DFT results

Calculations on S substituting for Cu at the coincidence interface of Al-terminated θ-CuAl2(001) with TiN(001) (most stable site, one solute atom per 0.72 nm², matched at 1:4 surface cells, rotated by 0°, TiN strained by 0.3% and 0.3%) with r2SCAN meta-GGA (remark: an idealized interface, with no sites tried inside the TiN) yield a shortest S-Al distance from the solute of 2.32 Å, a shortest S-Ti distance from the solute of 2.70 Å, a shortest S-N distance from the solute of 2.92 Å, a shortest S-Cu distance from the solute of 3.01 Å, a Bader charge of the S solute of -1.72 e and a Voronoi volume of the S solute of 16.7 Å³. With r2SCAN meta-GGA, we obtain for S_Al at the metastable Σ5 (310)[001] STGB in θ-CuAl2 (most stable site, one solute atom per 0.91 nm²) a shortest S-Al distance from the solute of 2.33 Å, a shortest S-Cu distance from the solute of 3.20 Å, a Bader charge of the S solute of -1.77 e and a Voronoi volume of the S solute of 18.6 Å³.